InGa4AlSb6 (Pm), neutral In-on-Ga antisite (site 1 of 4), 24-atom cell by DFT (r2SCAN) -> mean outward relaxation of the nearest neighbours around the defect 0.112 Å, maximum host-atom displacement Δr_max 0.141 Å
tetragonal CrMn2Si (P4/mmm, #123), V_Si^0 defect, 32-atom supercell by DFT-PBEsol -> mean outward relaxation of the nearest neighbours around the defect -0.003 Å, maximum host-atom displacement Δr_max 0.047 Å
Y4Pd3Cu (Pmm2), neutral Pd-on-Cu antisite, 32-atom cell by DFT (r2SCAN) -> mean outward relaxation of the nearest neighbours around the defect 0.013 Å, maximum host-atom displacement Δr_max 0.074 Å
hexagonal K2ThF6 (P-62m, #189), V_K^0 defect, 27-atom supercell by DFT (r2SCAN) -> mean outward relaxation of the nearest neighbours around the defect 0.126 Å, maximum host-atom displacement Δr_max 0.297 Å
NpN (Fm-3m), neutral Np vacancy, 32-atom cell by DFT-PBEsol -> mean outward relaxation of the nearest neighbours around the defect 0.165 Å, maximum host-atom displacement Δr_max 0.165 Å
RuIr3 (C2/m), neutral Ru-on-Ir antisite (site 3 of 3), 32-atom cell by DFT (r2SCAN) -> mean outward relaxation of the nearest neighbours around the defect -0.009 Å, maximum host-atom displacement Δr_max 0.010 Å
rhombohedral Fe4NiGa2 (R-3m, #166), Ni_Fe^0 defect (next to 7 Fe, 4 Ga and 3 Ni), 28-atom supercell by DFT (r2SCAN) -> mean outward relaxation of the nearest neighbours around the defect -0.002 Å, maximum host-atom displacement Δr_max 0.059 Å
K2TeBr4I2 (I4/m), neutral K vacancy, 36-atom cell by DFT (r2SCAN) -> mean outward relaxation of the nearest neighbours around the defect 0.063 Å, maximum host-atom displacement Δr_max 0.102 Å
Ti4VAl2C3 (R3m), neutral Ti vacancy (site 3 of 4), 40-atom cell by DFT (r2SCAN) -> mean outward relaxation of the nearest neighbours around the defect 0.079 Å, maximum host-atom displacement Δr_max 0.080 Å
tetragonal LaGaAl3 (I4mm, #107), V_Al^0 defect (4-fold site), 45-atom supercell by DFT (r2SCAN) -> mean outward relaxation of the nearest neighbours around the defect -0.282 Å, maximum host-atom displacement Δr_max 0.411 Å
In2GaN3 (R3), neutral Ga vacancy (site 1 of 2), 24-atom cell by DFT (r2SCAN) -> mean outward relaxation of the nearest neighbours around the defect 0.347 Å, maximum host-atom displacement Δr_max 0.436 Å
trigonal MgScCu2Ga2 (P-3m1, #164), V_Mg^0 defect, 36-atom supercell by DFT (r2SCAN) -> mean outward relaxation of the nearest neighbours around the defect -0.088 Å, maximum host-atom displacement Δr_max 0.240 Å
monoclinic ordered ZnS0.5Se0.5 (Cm, #8), V_S^0 defect (site 2 of 3), 36-atom supercell by hybrid DFT (HSE06) -> mean outward relaxation of the nearest neighbours around the defect -0.197 Å, maximum host-atom displacement Δr_max 0.596 Å
trigonal V2PdAgS4 (P-3m1, #164), Pd_Ag^0 defect, 32-atom supercell by DFT (r2SCAN) -> mean outward relaxation of the nearest neighbours around the defect -0.079 Å, maximum host-atom displacement Δr_max 0.079 Å
Pt2Ni6Ge3Si5 (Pm), neutral Si vacancy (site 4 of 5), 32-atom cell by DFT (r2SCAN) -> mean outward relaxation of the nearest neighbours around the defect 0.083 Å, maximum host-atom displacement Δr_max 0.156 Å
orthorhombic Sr2CdO3 (Immm, #71), V_Sr^0 defect, 30-atom supercell by DFT (r2SCAN) -> mean outward relaxation of the nearest neighbours around the defect 0.218 Å, maximum host-atom displacement Δr_max 0.333 Å
Ti2Ta5Nb (I4/mmm), neutral Ta-on-Ti antisite, 32-atom cell by DFT (r2SCAN) -> mean outward relaxation of the nearest neighbours around the defect -0.005 Å, maximum host-atom displacement Δr_max 0.028 Å
rhombohedral La3Rh2 (R-3, #148), V_La^0 defect (14-fold site), 30-atom supercell by DFT (r2SCAN) -> mean outward relaxation of the nearest neighbours around the defect -0.036 Å, maximum host-atom displacement Δr_max 0.370 Å
monoclinic Zr5C4N (C2/m, #12), V_Zr^0 defect (site 1 of 3), 30-atom supercell by DFT (r2SCAN) -> mean outward relaxation of the nearest neighbours around the defect 0.148 Å, maximum host-atom displacement Δr_max 0.150 Å
tetragonal Ti2NbRh3 (P4/mmm, #123), V_Nb^0 defect, 24-atom supercell by DFT (r2SCAN) -> mean outward relaxation of the nearest neighbours around the defect -0.078 Å, maximum host-atom displacement Δr_max 0.341 Å
tetragonal MoSn2 (I4/mcm, #140), V_Mo^0 defect, 24-atom supercell by DFT (r2SCAN) -> mean outward relaxation of the nearest neighbours around the defect -0.004 Å, maximum host-atom displacement Δr_max 0.105 Å
Au4In (C2/m), neutral In-on-Au antisite, 30-atom cell by DFT (r2SCAN) -> mean outward relaxation of the nearest neighbours around the defect 0.019 Å, maximum host-atom displacement Δr_max 0.167 Å
cubic AgAt (F-43m, #216), V_At^0 defect, 32-atom supercell by DFT (r2SCAN) -> mean outward relaxation of the nearest neighbours around the defect 2.730 Å, maximum host-atom displacement Δr_max 2.730 Å
orthorhombic Mg2In5Bi (Pbam, #55), V_In^0 defect (site 1 of 3), 32-atom supercell by DFT (r2SCAN) -> mean outward relaxation of the nearest neighbours around the defect -0.103 Å, maximum host-atom displacement Δr_max 0.603 Å